DFT results

orthorhombic MgGeN2 [Pna21], (100) surface, 13.8 Å film | PW91 | electron affinity 3.18 eV
(001)-oriented KSbO$_2$ surface [C2/c, #15], 6.9 Å thick layer | LAK | theoretical band gap 2.34 eV
hafnium zirconium molybdenum nitride Hf$_6$ZrMoN$_4$ [Imm2, #44] | WC (remark: doubtful: it includes the strain energy of another functional's geometry) | energy of mixing from Hf3ZrN2 and Hf3MoN2 in the Amm2 structure 5.524 meV/atom
(010)-oriented ordered PbS$_{0.2}$Se$_{0.4}$Te$_{0.4}$ surface [R3m, #160], 8.8 Å thick layer | PET-OMAD-S (machine-learned potential) | surface energy 0.32 J/m²
CdGeCl$_6$, two-dimensional (2D) nanosheet | optB88-vdW (remark: doubtful) | hole mass (harmonic mean over directions) 2.360 m_e
strontium platinum arsenide SrPtAs [P6$_3$/mmc, #194], (11-20)-oriented surface, 6.5 Å thick layer | PBE | mean distance to the nearest neighbour 2.693 Å | distance between the film's outermost nuclei 4.472 Å | shortest distance between two atoms 2.405 Å
(11-20)-oriented Ga$_3$PAs$_2$ surface [P3m1, #156], 5.9 Å thick layer | PBEsol | surface energy 0.78 J/m²
HfMoN2 [P-6m2], (11-20) surface, 7.4 Å film | PBE (remark: doubtful: it includes the strain energy of another functional's geometry) | surface energy 1.48 J/m²
tantalum oxide Ta$_2$O$_5$ [Cmmm, #65], (010)-oriented surface, 19.7 Å thick layer | HSE06@PBE | electron affinity 4.05 eV [observed: Ta2O5 (phase not stated): electron affinity 3.2 eV]
RhPt [P4/mmm], (101) surface, 15.8 Å film | PBE | work function 5.42 eV
NbScS$_2$Se$_2$ [P3m1, #156] | LDA | density of states within about 0.4 eV of the Fermi level 0.704 states/eV per atom
intermetallic CoAg [R-3m, #166] | revPBE | net moment 0.88 μB per atom